Calculated properties

| Compound | Symmetry | System | measured | Method | Calculated E_gap [eV] |
|---|---|---|---|---|---|
| β-silicon nitride | - | [1-100] axis strained uniaxially by -3% | unstrained Si3N4 (amorphous): band gap = 5.0 eV (298 K) | GFN1-xTB (tight binding) | 5.04 |
| trigonal lanthanum yttrium oxide | P3m1, #156 | - | - | TPSS | 4.25 |